First-principles data

| Crystal | Symmetry | Case | Functional | Result |
|---|---|---|---|---|
| CaLaCo₄As₄(101) slab | P4/mmm, No. 123 | t_film = 14.8 Å | DFT (PBEsol) | mean distance to the nearest neighbour 2.413 Å; distance between the film's outermost nuclei 13.91 Å; shortest distance between two atoms 2.194 Å |
| NaBGeO4 | I-4 | (100) surface, 4.8 Å film | hybrid DFT (HSE06) | mean distance to the nearest neighbour 1.617 Å; distance between the film's outermost nuclei 3.686 Å; shortest distance between two atoms 1.438 Å |
| CaLaZn | I4mm | (100) surface, 7.2 Å film | DFT (r2SCAN) | mean distance to the nearest neighbour 3.081 Å; distance between the film's outermost nuclei 5.559 Å; shortest distance between two atoms 3.007 Å |
| MnN(110) slab | I4/m, No. 87 | t_film = 15.8 Å | DFT (r2SCAN) | mean distance to the nearest neighbour 1.789 Å; distance between the film's outermost nuclei 14.07 Å; shortest distance between two atoms 1.746 Å |
| ordered Mg₀.₅Zn₂.₅Hf₂(110) slab | P4/mmm, No. 123 | t_film = 6.9 Å | DFT (r2SCAN) | mean distance to the nearest neighbour 2.789 Å; distance between the film's outermost nuclei 5.018 Å; shortest distance between two atoms 2.734 Å |
| HfTaSi | - | slab cut parallel to the (001) plane, thickness: approx. 7 Å, indexing: ordered cell, substitution: Nb for outermost Hf | DFT (PBEsol) | mean distance to the nearest neighbour 2.692 Å; height between the outermost atoms 4.466 Å; distance from a replaced site to the nearest atom of the rest of the film 2.695 Å |
| Au8Cu | I4/mmm | (001) surface, 3.9 Å film | DFT (r2SCAN) | mean distance to the nearest neighbour 2.739 Å; distance between the film's outermost nuclei 1.988 Å; shortest distance between two atoms 2.649 Å |
| VSiTe | P4/nmm, No. 129 | two-dimensional structure, number of layers: 1 | r2SCAN+D3(BJ) | mean distance to the nearest neighbour 2.570 Å; height between the outermost atoms 6.369 Å; lattice constant a 3.428 Å |
| PtTe₅ | - | slab cut parallel to the (100) plane, ~10 Å thick, outermost Te replaced by Se | DFT (PBEsol) | mean distance to the nearest neighbour 2.604 Å; height between the outermost atoms 7.519 Å; distance from a replaced site to the nearest atom of the rest of the film 2.478 Å |
| Ag₂Al(100) slab | C2/c, No. 15 | t_film = 14.2 Å | DFT (r2SCAN) | mean distance to the nearest neighbour 2.724 Å; distance between the film's outermost nuclei 12.88 Å; shortest distance between two atoms 2.670 Å |
| W₃B(010) slab | Cmcm, No. 63 | t_film = 4.6 Å | DFT (r2SCAN) | mean distance to the nearest neighbour 2.308 Å; distance between the film's outermost nuclei 3.234 Å; shortest distance between two atoms 2.255 Å |
| Lu₂Cu₂In(100) slab | P4/mbm, No. 127 | t_film = 10.9 Å | DFT (r2SCAN) | mean distance to the nearest neighbour 2.669 Å; distance between the film's outermost nuclei 9.463 Å; shortest distance between two atoms 2.460 Å |
| SnSi₃CGe₃(112̄0) slab | R3m, No. 160 | t_film = 9.6 Å | DFT (r2SCAN) | mean distance to the nearest neighbour 2.222 Å; distance between the film's outermost nuclei 8.611 Å; shortest distance between two atoms 1.767 Å |
| RuPtNi₂(110) slab | P4/mmm, No. 123 | t_film = 5.6 Å | DFT (r2SCAN) | mean distance to the nearest neighbour 2.505 Å; distance between the film's outermost nuclei 3.788 Å; shortest distance between two atoms 2.468 Å |
| ordered InSe₀.₅S₀.₅ | Imm2, No. 44 | two-dimensional structure, number of layers: 1 | r2SCAN+D3(BJ) | mean distance to the nearest neighbour 2.555 Å; height between the outermost atoms 5.418 Å; lattice constant a 3.941 Å; lattice constant b 6.816 Å |
| TiNiAl₂(112̄0) slab | P3m1, No. 156 | t_film = 7.0 Å | DFT (r2SCAN) | mean distance to the nearest neighbour 2.478 Å; distance between the film's outermost nuclei 5.760 Å; shortest distance between two atoms 2.310 Å |